Calculated properties

Formula	Symmetry	Case	Theory	Remark	Result	expt.
LaSbAl2O6	R32	-	DFT (PBEsol)	-	mass density 6.418 g/cm³; ⟨dNN⟩ 1.994 Å; lattice parameter a 5.333 Å; c lattice constant 12.94 Å; mean bond length between the Al site and its 6 nearest neighbours 1.904 Å	-
BaSr2PAs	P4mm	-	DFT (PBE)	-	mass density 3.323 g/cm³; ⟨dNN⟩ 2.997 Å; lattice parameter a 5.345 Å; c lattice constant 7.318 Å; mean bond length between the Sr site and its 4 nearest neighbours 3.077 Å	-
Pd2Te2SeS	P3m1	P3m1 order with 25% unlike pairs	PBE+D3(BJ)	-	mass density 7.763 g/cm³; ⟨dNN⟩ 2.581 Å; lattice parameter a 3.871 Å; c lattice constant 19.09 Å	-
cubic cesium hexafluoroaluminate	-	-1% uniaxial strain along [110]	DFT (PBEsol)	-	mass density 4.579 g/cm³; ⟨dNN⟩ 2.208 Å; minimum first-shell distance around Cs 2.781 Å; longest Cs–neighbour distance in the first coordination sphere 3.331 Å; mean ε_trans 0.458 %	-
intermetallic PdFe	Pm-3m	-	DFT (PBEsol)	not the ground state	mass density 9.998 g/cm³; ⟨dNN⟩ 2.597 Å; lattice parameter a 2.998 Å; mean bond length between the Pd site and its 8 nearest neighbours 2.597 Å	-
intermetallic TaWCo6	P-6m2	-	DFT (PBEsol)	-	mass density 13.21 g/cm³; ⟨dNN⟩ 2.451 Å; lattice parameter a 5.064 Å; c lattice constant 4.065 Å; mean bond length between the Ta site and its 12 nearest neighbours 2.541 Å	-
ruthenium cobalt palladium silicide (RuCoPdSi6)	I4mm	-	DFT (PBE)	-	mass density 5.461 g/cm³; ⟨dNN⟩ 2.383 Å; lattice parameter a 3.836 Å; c lattice constant 17.97 Å; mean bond length between the Pd site and its 8 nearest neighbours 2.522 Å	-
α-ScHO2	Pnma	-	r2SCAN+D3(BJ)	-	mass density 3.305 g/cm³; ⟨dNN⟩ 1.442 Å; lattice parameter a 10.29 Å; cell length b 3.211 Å; c lattice constant 4.743 Å; shortest distance between scandium and a neighbouring atom 2.052 Å	ScHO2 (orthorhombic, Cmcm): density = 3020 kg/m³